SiO2/4H-SiC stack with (0001) and (000-1) interfaces, Si atom (bonded to 4 C at 1.78 to 1.93 Å; 2.3 Å from the defect's centre; 4.4 Å into the 4H-SiC from the interface at the Si face (0001) of 4H-SiC) at a Si vacancy (charge -2; 5.8 Å into the 4H-SiC from the interface at the Si face (0001) of 4H-SiC) in a stack
functional: PBEsol ΔSCF on HSE06 geometries
remark: atoms' shifts narrowly missed their lab check; one small model of the interface; the frozen core made Si's shifts 12% too large in test molecules
Si 2p XPS chemical shift from the mean binding energy in the defect-free 4H-SiC interior: -0.76 eV
Si 2p binding energy shift due to initial-state effects, relative to the line averaged over the 4H-SiC interior before the defect is introduced: -0.74 eV
Si 2p final-state shift with respect to the mean line in the interior of pristine 4H-SiC: -0.02 eV